Task: estimate the RPBE result for an isolated sheet of ordered AlSe0.5S0.5 (strained +3% along both in-plane axes).
Answer: electron affinity 3.9 eV